compound & symmetry & method & remark & ΔE_mix vs. P42/mnm HfO2 and P42/mnm SiO2 [meV per atom] \\
\hline
Hf3SiO8 & Immm & r²SCAN+rVV10 & doubtful: it includes the strain energy of another functional's geometry & 111.6 \\